Calculated properties

LDA on r2SCAN+rVV10 geometries gives a freestanding ZrO2 membrane with (112) faces and 8 cation layers, derived from the tetragonal P42/nmc polymorph (indexed using lattice constants 3.6 × 3.6 × 5.2 Å, O-to-N exchange, 1 × (3 O out, 2 N in) per face per lateral cell of 37 Å²) (remark: not checked against measurements) an E_rel of the parent crystal (reference: bulk monoclinic P21/c) of 54.7 meV per cation. one-shot HSE06 on r2SCAN+rVV10 orbitals and geometries gives a free-standing (101) slab of polar orthorhombic (Pca21) HfO2 with 8 cation layers (36 Å² surface cell with 3 O chemisorbed on each side in a peroxide configuration, polar along [001]) (remark: not checked against measurements) an E_rel of the parent crystal (reference: bulk monoclinic P21/c) of 71.9 meV per cation. r2SCAN on r2SCAN+rVV10 geometries gives a free-standing (111) slab of polar orthorhombic (Pca21) Hf0.5Zr0.5O2 with 5 cation layers (P_s along c, interleaved Hf and Zr atomic layers, double-sided H2O adsorption, 1 per side per 45 Å² cell) (remark: not checked against measurements) an E_rel of the parent crystal (reference: bulk monoclinic P21/c) of 54.6 meV per cation.